Calculations on the (001) face of Zn3Ag2Au6 in C2/m (10.3 Å thick film) with r²SCAN yield a mean nearest-neighbour distance of 2.647 Å, a film thickness measured between the outermost atomic centers of 8.998 Å and a minimum atomic pair distance r_min of 2.578 Å.
Calculations on Li substituting for Ag in AgAl6 in R-3m (1 in 4) with HSE06 yield a substitution energy E_sub of -0.40 eV.
Calculations on a neutral S interstitial in LaAuS2 in Pc (32-atom cell) with DD-r2SCANH yield a calculated largest energy gap near the Fermi level of 3.104 eV and a calculated gap between the highest occupied and lowest unoccupied levels of 3.104 eV.
With MS0, we obtain for Na substituting for Li (site 1 of 2) in Li3IrO4 in P-1 (1 in 18) a net spin magnetic moment per cell of 0.000 Bohr magnetons and a maximum atom-resolved spin moment of 1.106 Bohr magnetons.
Calculations on the (100) face of TaBa2RbO5 in Immm (8.1 Å thick film) with LDA (remark: doubtful: it includes the strain energy of another functional's geometry) yield a surface formation energy of 0.84 J m⁻².
Calculations on a P-on-Se substitution (P_Se) (next to 4 Ca and 2 Y) in YCa4Se5 in I4/m (1-in-15 replacement) with vdW-DF-C09 yield an electronic DOS in a window of about ±0.4 eV centered on the Fermi energy of 0.204 states/eV per atom.
With HSE06, we obtain for the (10-10) face of Fe3Y2Si in P63/mmc (4.4 Å thick film) a net magnetization of 1.13 μB per atom.
Calculations on a Cr-on-Si substitution (Cr_Si) in thortveitite-type yttrium disilicate (x_Cr = 25%) with HSE06 yield a calculated largest energy gap near the Fermi level of 4.059 eV, a calculated gap between the highest occupied and lowest unoccupied levels of 4.059 eV, a net spin magnetic moment per cell of 2 Bohr magnetons and a maximum atom-resolved spin moment of 1.616 Bohr magnetons.
Calculations on AlMg2NaSe4 in I-42m with PET-MAD-S 1.6 (machine-learned potential) (remark: without LO-TO splitting) yield a highest-frequency Γ mode without LO–TO splitting of 359 cm^-1.
Calculations on a neutral Pt vacancy (site 1 of 5) in TaFePt14 in P4/mmm (32-atom cell, from the pure elements) with PBEsol yield a defect formation energy of 1.00 eV.
Calculations on a Li-on-Co substitution (Li_Co) in CoTi in Pm-3m (1-in-16 replacement) with PBEsol yield a substitution energy E_sub of 1.37 eV.
Calculations on a Si-on-As substitution (Si_As) (site 1 of 5) in ordered Ga0.6Al0.4As in Cm (1-in-15 replacement) with r²SCAN yield a lattice parameter a of 6.946 Å, a unit cell dimension b of 4.014 Å, a cell length c of 16.48 Å, an average distance from the dopant site to its 4 nearest neighbors of 2.391 Å and a volume change per atom of -0.208 %.
With PBEsol, we obtain for neutral Se on the Pb site (Se_Pb) in PbLi2GeS3Se in Cm (32-site supercell, all Δμ = 0 relative to the elemental phases) a defect formation energy of 2.10 eV.
With r²SCAN, we obtain for the (101) face of InPt2Sc3 in P4/mmm (9.4 Å thick film) an electronic DOS in a window of about ±0.2 eV centered on the Fermi energy of 0.628 states/eV per atom.
Calculations on a slab model of the (10-10) surface of Mo2VCsO8 (thickness ≈ 15 Å) with r²SCAN yield a net magnetization of 0.17 μB per atom.
Calculations on the (110) face of CsCl-type potassium fluoride (9.0 Å thick film) with LDA yield an electron affinity of 0.94 eV.
Calculations on Ag2GeSTe2 in Cmc21 with PBEsol yield a Hill-averaged shear modulus GH of 13.67 GPa, an isotropic Young's modulus in the Voigt–Reuss–Hill (VRH) scheme of 37.63 GPa, a Voigt-Reuss-Hill Poisson ratio ν_VRH of 0.377, a longitudinal sound speed in the polycrystalline material of 3.419 km/s, a polycrystalline transverse sound velocity of 1.521 km/s and an elastic-constant Debye temperature TD of 170.4 K.
Calculations on the (010) face of ordered Sr0.5Ca0.5Ga in Amm2 (8.5 Å thick film) with r²SCAN yield a workfunction of 2.73 eV.
With PET-OMat-S (machine-learned potential), we obtain for the (11-20) face of ordered In0.8Ga0.2Te0.6Se0.4 in R-3m (6.3 Å thick film) (remark: doubtful: the cell's symmetry or starting geometry may have kept it from a lower structure) a surface formation energy of 0.21 J m⁻².
Calculations on Ga3NPSb in Cm with MACE-MPA-0 (machine-learned potential) yield a Hill-averaged shear modulus GH of 29.74 GPa, an isotropic Young's modulus in the Voigt–Reuss–Hill (VRH) scheme of 76.42 GPa, a Voigt-Reuss-Hill Poisson ratio ν_VRH of 0.285, a hardness (Vickers, empirical estimate) of 4.491 GPa, a longitudinal sound speed in the polycrystalline material of 4.322 km/s and a polycrystalline transverse sound velocity of 2.371 km/s.
With r2SCAN+SOC, we obtain for a Se-on-Te substitution (Se_Te) (4-fold site) in Zr4BTe4 in C2/m (1-in-12 replacement) an electronic DOS in a window of about ±0.4 eV centered on the Fermi energy of 0.338 states/eV per atom.
With PBEsol, we obtain for Sn4Sc4Mg4PN11 in P1 (near configuration) (remark: doubtful: the cells may differ in a second way, such as a distortion that only some of them made, so their differences needn't come from the stated change) a calculated largest energy gap near the Fermi level of 1.456 eV and a calculated gap between the highest occupied and lowest unoccupied levels of 1.456 eV.
Calculations on the (001) face of Sc4O5 in I4/m (6.5 Å thick film) with PBEsol yield an electronic DOS in a window of about ±0.2 eV centered on the Fermi energy of 0.321 states/eV per atom.
With PBE0, we obtain for a Ta-on-Ge substitution (Ta_Ge) in stannite-type ZnCu2GeTe4 (1-in-4 replacement) (remark: doubtful: a missing or small moment may come from starting with too little spin, or none) a calculated largest energy gap near the Fermi level of 0.482 eV, a calculated gap between the highest occupied and lowest unoccupied levels of 0.000 eV, a net spin magnetic moment per cell of 0.000 Bohr magnetons and a maximum atom-resolved spin moment of 0.000 Bohr magnetons.